First-principles data

Q: What does PET-OMat-S (machine-learned potential) give for ScTiB₄ (Immm, no. 71)?
A: The formation energy is -0.93 eV per atom.